Simulation summary

When a Zn atom (bonded to 2 C, and to 4 Mo of the surface) of intact adsorbed ZnEt2 on bare Mo(110) slab (0.89 nm⁻² coverage) is calculated with RPBE ΔSCF on r²SCAN+rVV10 geometries (remark: its lab check passed, but had no case like this; its calibration, in a metal, may not carry over; at best metastable, as a reacted form is lower), the zinc 2p3/2 electron binding energy below the Fermi level after calibration against a single experimental peak is 1021.19 eV.

When the protonolysis reaction CuCl(g) + H2O2(g) → Cu(OOH)(g) + HCl(g) is calculated with collision-limit rate theory on PBE0-D3(BJ)//ωB97X-D3(BJ) (remark: the same calculation in ωB97M-V missed its lab check on rates; no saddle was found, and the real rate may be far lower), the upper limit to log₁₀ k at 100 °C (high-pressure limit, k in cm³ molecule⁻¹ s⁻¹) is -25.4, the upper limit to log₁₀ k at 200 °C (high-pressure limit, k in cm³ molecule⁻¹ s⁻¹) is -21.9, the upper limit to log₁₀ k at 300 °C (high-pressure limit, k in cm³ molecule⁻¹ s⁻¹) is -19.5 and the upper limit to log₁₀ k at 400 °C (high-pressure limit, k in cm³ molecule⁻¹ s⁻¹) is -17.9.

When gaseous CFBrI⁻ (singlet, anion of: bromofluoroiodomethyl radical) is calculated with ωB97X-D3(BJ), the carbon–fluorine distance is 1.355 angstrom, the carbon–bromine distance is 2.102 angstrom, the carbon–iodine distance is 2.368 angstrom, the bond angle ∠(Br–C–F) is 102 degrees, the bond angle ∠(Br–C–I) is 102 degrees and the bond angle ∠(F–C–I) is 102 degrees.

When the conversion of adsorbed C2H5 and adsorbed oxygen into adsorbed CH3CH and adsorbed OH on Ir(211) is calculated with rev-vdW-DF2 (remark: this method missed its lab check), the activation barrier from reactants adsorbed at infinite separation is 1.54 eV.

We ran HSE06 on r²SCAN geometries on an O atom (bonded to 3 In and 1 Ga at 1.95 to 2.22 Å) in amorphous InGaZnO_x (In/Ga/Zn molar ratio 10/1/1) (melt-quench model no. 3, without defects) (remark: such values missed their lab check; a learned potential made the glass) and found that its ¹⁷O NMR quadrupolar coupling parameter C_Q is -3.08 MHz.

When the reaction CuI* + Si(CH3)3* → Cu* + SiI(CH3)3* on Cu(111) is calculated with optB88-vdW//rev-vdW-DF2 (remark: the same calculation in rev-vdW-DF2 missed its lab check; close to its periodic image, so may depend on the cell's size; the saddle is only one stage's, and another may be higher; DFT didn't follow the whole path), the activation barrier from reactants adsorbed at infinite separation is 1.34 eV.

We ran RPBE on r²SCAN+rVV10 geometries on a single Cu atom adsorbed on unsupported monolayer h-BN with an O-substituted B vacancy (3 rim sites occupied by O) (remark: not checked against measurements) and found that its through-sheet diffusion barrier from where the atom lands is 2.51 eV.

We ran ωB97M-V/SMD//B3LYP-D4 on the second transition state in the aqueous oxidation of the Si-H bond of Si(SiH3)(OH)2-H (a cluster model of silicon) by H2O2 (3 further explicit waters, etchant at 1 mol/L, multistep oxidation; at this point: H-O forms, Si-H breaks, O-O breaks and H transfer) and found that its WBI(Si–H_leaving) is 0.55, its IAO net charge q(Si) of the central atom is 1.32 e and its leaving H atom charge (IAO) is -0.20 e.

We ran LAK on r²SCAN geometries on an O atom (bonded to 2 In and 1 Ga; 2.85 Å from the defect) at interstitial H (charge -1; as H on metal; nearest metals In at 1.9 Å, In at 2.2 Å, Ga at 2.6 Å, Ga at 2.6 Å and Zn at 2.8 Å) in amorphous InGaZnO4 (remark: such values missed their lab check; a learned potential made the glass; usually not the lowest form at this charge) and found that its ¹⁷O NMR quadrupolar coupling parameter C_Q is 4.71 MHz.

When the gas-phase dissociative electron attachment e⁻ + ZnMeCl → ZnMe⁻ + Cl is calculated with ωB97M-V//ωB97X-D3(BJ) (remark: not checked against measurements), the thermochemical reaction threshold ΔE(0 K) is 3.89 eV.

We ran scalar-relativistic PBE0 on an isolated C⁰–Cd⁰ atom pair (lowest state found, E(AB) − E(A) − E(B)) (remark: not checked against measurements) and found that its interatomic potential energy U(r) at r = 1 Å is 44.99 eV, its interatomic potential energy U(r) at r = 1.1 Å is 28.82 eV, its interatomic potential energy U(r) at r = 1.2 Å is 18.44 eV, its interatomic potential energy U(r) at r = 1.3 Å is 11.60 eV, its interatomic potential energy U(r) at r = 1.4 Å is 7.042 eV and its interatomic potential energy U(r) at r = 1.5 Å is 3.999 eV.

When AsH3 adsorbed on the clean, buckled-dimer Ge(100)-p(2×2) surface (coverage 0.78 per nm², reacted: split into AsH2 (on Ge) and H (on Ge), 1 As-H bond opened) is calculated with ωB97M-V//r²SCAN+rVV10 (remark: the same calculation in r2SCAN+rVV10 missed its lab check; other products may be lower), the reactive chemisorption energy, gas-phase reference (negative = exothermic) is -1.56 eV.

We ran PBE0-D3(BJ)//ωB97X-D3(BJ) on the gas-phase dissociative electron attachment e⁻ + GeCl2(OEt) → GeCl(OEt) + Cl⁻ (remark: not checked against measurements) and found that its thermochemical reaction threshold ΔE(0 K) is -1.57 eV.

We ran harmonic transition-state theory on rev-vdW-DF2 on the step Ir(CH2CHCH2)* + H* → Ir* + CH3CHCH2* on the Al/Ir-terminated IrAl(110) surface (remark: this method missed its lab check on barriers; a much lower path may exist) and found that its common logarithm of the rate constant of the forward reaction in s⁻¹ per site, at 200 °C and unit coverages is -2.1, its common logarithm of the rate constant of the forward reaction in s⁻¹ per site, at 300 °C and unit coverages is 0.3, its common logarithm of the rate constant of the forward reaction in s⁻¹ per site, at 400 °C and unit coverages is 2.1 and its log10 of the backward rate constant in site⁻¹ s⁻¹ at 300 °C and unit coverages is 8.7.

When the reaction SiCl* + H* → HCl* + Si* on Ni(111) is calculated with rev-vdW-DF2 (remark: not checked against measurements), the ΔE of reaction with adsorbates at infinite separation is 1.71 eV.

When aqueous C2HO4⁻ (singlet, protonated at carboxyl O; ligand, in any protonation state: oxalate) is calculated with ωB97M-V/SMD//B3LYP-D4 with no outer waters, the orbital energy of the HOMO is -9.854 eV, the LUMO energy level (E_LUMO, potentially a diffuse state) is 1.030 eV, the implicit-solvent free energy of solvation is -257.5 kJ/mol and the magnitude of the dipole moment with the center of mass as origin is 4.90 D.

When the gas-phase reaction AlClF2 → AlClF + F is calculated with a collision-limit estimate on ωB97M-V//PBE0-D3(BJ) with Lindemann falloff (remark: not checked against measurements), the common logarithm of an upper bound to k in s⁻¹ at 300 °C, N2 bath gas at 100 Pa is -44.2.

When an isolated Rh⁰–Pb⁰ atom pair (lowest-energy state found, classical scattering from the repulsive branch, as a function of c.m. collision energy) is calculated with scalar-relativistic PBE0 (remark: not checked against measurements), the σMT(E = 100 eV) is 5.70 Å², the σMT(E = 300 eV) is 3.74 Å², the σMT(E = 1000 eV) is 2.15 Å² and the σMT(E = 3000 eV) is 1.21 Å².

We ran ωB97M-V//PBE0-D3(BJ) on gaseous [CuBr]2 and found that its ground-state 2S+1 is 1.

We ran transition-state theory on rev-vdW-DF2//r²SCAN+rVV10 on the reaction O-H* + HfCp(NMe2)3 → O-Hf(C5H5)(NMe2)2* + HNMe2 (HfCp(NMe2)3 = (cyclopentadienyl)tris(dimethylamido)hafnium) at a full inhibitor layer of ethanol (bound by EtOH + OH* → C2H5O* + H2O; 5.9 per nm²) on amorphous HfO2 film surface with an areal OH density of 6.7/nm² (1.19 nm² supercell, gas pressure 10 Pa) (remark: not checked against measurements; a surface atom is drawn up, over an unknown barrier; an unconfirmed saddle; one patch of a glass that a learned potential made; with estimated vibrations) and found that its log10 of net reaction events per site per second at 150 °C, disregarding competing reactions is -28.6, its log10 of net reaction events per site per second at 250 °C, disregarding competing reactions is -24.5 and its log10 of net reaction events per site per second at 350 °C, disregarding competing reactions is -21.7.

We ran B2GP-PLYP-D3(BJ)//ωB97X-D3(BJ) on gaseous WF2Cl2⁻ (doublet, anion of: dichlorodifluorotungsten) and found that its ΔE_elec (quartet − doublet) is 0.19 eV.

When zb-Al0.75Sc0.25N:Y with Y on 8.33% of cation sites (cell and ions relaxed to zero stress, single Al32Sc12Y4N48 SQS cell) is calculated with HSE06 on r²SCAN+rVV10 geometries (remark: not checked against measurements), the relative energy with respect to the wurtzite phase is 123.3 meV per formula unit.

We ran HSE06 on r²SCAN geometries on a Ga atom (bonded to 5 O; 2.48 Å from the defect) at an O vacancy (charge 0; the missing O was bonded to 2 Ga and 1 Zn; nearest metals Zn at 1.5 Å, Ga at 1.6 Å, Ga at 2.3 Å, Ga at 2.5 Å and Ga at 3.4 Å) in amorphous InGaZnO_x (In/Ga/Zn molar ratio 2/1/1) (remark: such values missed their lab check; a learned potential made the glass) and found that its ⁷¹Ga quadrupolar coupling constant C_Q is -10.2 MHz.

When Y-doped wurtzite Al0.75Sc0.25N with Y on 16.7% of cation sites ((0001) film, equibiaxial strain +1%, one SQS realization, cell contents Al28Sc12Y8N48) is calculated with r²SCAN+rVV10 (remark: this method missed its lab check), the ε∞ (E ⊥ c) is 5.26 and the ε∞,∥ is 5.45.

We ran r²SCAN on H migration by the interstitial mechanism in zinc-blende GaP (space group F-43m) (path: the lowest for long-range travel, charge +1) (remark: it may have changed its form; not checked against measurements) and found that its migration energy at -2% biaxial strain in the (001) plane for the most favorable orientation is 0.642 eV.

When an O atom (bonded to 2 In, 1 Ga and 1 Zn; to 1 In, 1 Ga and 2 Zn without the defect; 2.23 Å from the defect) at an O vacancy holding one H (charge -1; as H on metal; the missing O was bonded to 1 In, 1 Ga and 2 Zn; nearest metals Ga at 1.5 Å, In at 1.9 Å, Zn at 2.2 Å, In at 3.0 Å and In at 3.6 Å) in amorphous In-Ga-Zn oxide (In:Ga:Zn = 2:1:2) is calculated with r²SCAN (remark: not checked against measurements; a learned potential made the glass; metals trap two of the electrons, and in HSE06 such forms are almost never as stable as charge +1; without the cell's charged background, about 0.2 eV higher per unit of positive charge; with the core hole its sign may differ), the initial-state chemical shift of the O 1s binding energy from its mean in the defect-free film is -0.09 eV and the O 1s binding energy shift without final-state effects, relative to the same atom in the absence of the defect is -0.28 eV.

We ran ωB97M(2) with measured sublimation enthalpies and rev-vdW-DF2's formation energy of the solid on the reaction Ni(CH2CHCH2)Cp(g) + 13/5 Al(C2H5)3(g) → NiAl(s) + 8/5 Al(C2H5)2Cp(g) + 23/5 C2H4(g) + 33/10 H2(g) (remark: the same calculation in ωB97M-V missed its lab check) and found that its reaction enthalpy at 298 K is 3.03 eV.

We ran GGA-PBEsol on Ca-Hf co-doped wurtzite AlN with 12.5% Ca and 12.5% Hf on the cation sites (cell and ions relaxed to zero stress, single Al36Ca6Hf6N48 SQS cell) (remark: the same calculation in r2SCAN+rVV10 missed its lab check) and found that its square of the thickness-mode electromechanical coupling factor kt is 14.5 %.

We ran r²SCAN on heavily niobium-doped In2O3 (Ia-3) with 6.25% indium-site substitution (1.9×10²¹ cm⁻³) (ordered neutral dopants, site CN = 6 (O neighbors), undoped-host lattice (r2SCAN), site sym. 2, w/o SOC) (remark: not checked against measurements; another form is close in energy, and other methods may prefer it) and found that its mean energy of the lowest majority-spin Nb d level in the conduction band (above the valence band edge) is 3.43 eV, its bottom of the lowest majority-spin Nb d level in the conduction band (above the valence band edge) is 3.21 eV, its top of the lowest majority-spin Nb d level in the conduction band (above the valence band edge) is 3.81 eV, its occupation of the lowest majority-spin Nb d state in the CB is 76 % and its share on Nb of the lowest majority-spin Nb d level in the conduction band is 65 %.

We ran rev-vdW-DF2//r²SCAN+rVV10 on the etch step HCl(g) → Cl (on 2 Zr) + H (on 1 O) (HCl splitting its H-Cl bond, starting over Zr and O) on bare monoclinic ZrO2(001) (1.07 nm² cell) (remark: not checked against measurements; other bonds change too; the surface is metastable, as it has a lower form) and found that its energy of the same dissociation (from the separated reactants to its lowest product found, which may be bonded otherwise than in the equation) is -2.41 eV.

When the 14 Ga atoms in amorphous In-Ga-Zn oxide (In:Ga:Zn = 3:1:1) (defect-free, quenched sample 1) is calculated with r²SCAN (remark: not checked against measurements; a learned potential made the glass), the Ga 1s XPS binding energy shift from the all-Ga average (initial-state approximation, mean of the 6 sites coordinated to 4 O) is 0.16 eV and the Ga 1s XPS binding energy shift from the all-Ga average (initial-state approximation, mean of the 7 sites coordinated to 5 O) is -0.11 eV.

We ran optB88-vdW//r²SCAN+rVV10 on the reaction WF6 → WF5* + F* on amorphous Al2O3 with 7.2 OH per nm² (1.11 nm² cell) (remark: r2SCAN+rVV10 missed its lab check on barriers; a higher saddle may lie on the way; one patch of a glass that a learned potential made; other bonds change too; the saddle may be that of another motion; the slab has a lower form) and found that its ΔETS (vs. separated reactants) is -1.30 eV.